Computed values

When the (111) CTB in ZnSe in F-43m (ortho-twin, ε∥ = −2% (biaxial)) is calculated with DFT (r2SCAN) (remark: not checked against measurements), the planar fault energy is 6.3 mJ/m².

We ran ωB97X-D3(BJ) on the gas-phase oxidative addition MoCp2 + CH3OH → MoH(CH3O)Cp2 and found that its Hirshfeld partial charge on the Mo atom of the first reactant is 0.36 e, its O–H bond length (reacting bond, second reactant) is 0.96 Å, its O–H Mayer bond order in the second reactant (reacting bond) is 0.98 and its q_Hirshfeld(O) in reactant 2 is -0.26 e.

When (Li, Zr)-codoped w-GaN with Li on 2.08% and Zr on 4.17% of cation sites (stress-free, Ga45Zr2LiN48 SQS supercell, one configuration, monodomain) is calculated with DFT (LDA) (remark: not checked against measurements), the elastic modulus C11 is 341 GPa, the elastic modulus C12 is 136 GPa, the elastic modulus C13 is 106 GPa, the elastic modulus C33 is 364 GPa and the elastic modulus C44 is 89 GPa.

When Si2Cl6 adsorbed on a full inhibitor layer of (dimethylamino)trimethylsilane (bound by SiMe3(NMe2) + H* → SiC3H9* + C2H7N; 2.8 per nm²) on a-SiO2 with an OH site density of 4.1 sites/nm² (cell footprint 1.45 nm²) is calculated with r2SCAN+rVV10 (remark: not checked against measurements; one patch of a glass that a learned potential made; the slab has a lower form), the molecular E_ads, negative for exothermic adsorption is -0.50 eV.

When Ti replacing Si at the 90° Lomer dislocation in Si in Fd-3m (Burgers vector 1/2⟨110⟩, line along ⟨110⟩, glide plane (001), core structure: 5/7 ring, one defect per 15.4 Å of line) is calculated with DFT (r2SCAN) (remark: the crystal between the cell's cores is strongly sheared), the nearest-neighbor distance of Ti at the dislocation core, charge state 0 is 2.49 Å, the Loewdin partial charge of the titanium atom at the dislocation core, for overall defect charge 0 is 0.81 e, the distance of the lowest-energy site from the dislocation core centre, charge state 0 is 4.4 Å and the excess Voronoi volume, in the undecorated dislocation core, of the lowest-energy site for defect charge 0 is 1.9 %.

We ran PBEsol ΔSCF on HSE06 geometries on an Al atom (bonded to 5 O at 1.82 to 1.97 Å; 1.6 Å from the defect's centre; 0.1 Å into the amorphous HfO2 from the interface) at an O vacancy (charge +1; spin moment 1 μB; 1.7 Å into the amorphous HfO2 from the interface) in a stack of a-HfO2/a-Al2O3 stack (remark: atoms' shifts narrowly missed their lab check; one small model of the interface; the mean of any spin-split line; includes a wider rearrangement of the stack; the carrier is trapped on other atoms nearby; the frozen core made Al's shifts 12% off in test molecules) and found that its ΔEB(Al 2p) relative to the same atom in the defect-free system is -0.10 eV.

When the band of the symmetric C-H stretch of CH3 bonded to N (4 modes per cell) at the reacting site after the step N-H* + Hf(NMe2)4 → N-Hf(NMe2)3* + HNMe2 on β-phase Si3N4 (0001) surface with areal densities of 6.0 NH2/nm² and 6.0 NH/nm² (cell covering 1.5 square nanometres) is calculated with rev-vdW-DF2 (remark: not checked against measurements; the product may have lower forms), the infrared intensity per cell for polarization perpendicular to the surface is 41 km/mol.

When a Zn atom (bonded to 5 O; 3.87 Å from the defect) at interstitial H (charge -1; as a hydroxyl; nearest metals Zn at 2.4 Å, Zn at 2.4 Å, Zn at 2.6 Å, Zn at 2.6 Å and Zn at 3.3 Å) in Ga-Zn-O in the amorphous phase (Ga:Zn at. ratio 1:5) is calculated with DFT (r2SCAN) (remark: such values missed their lab check; a learned potential made the glass; it may ionize in a larger cell; metals trap two of the electrons, and in HSE06 such forms are almost never as stable as charge +1; includes a lasting rearrangement of the glass), the C_Q(⁶⁷Zn) is 28.3 MHz and the quadrupolar asymmetry parameter ηQ is 0.87.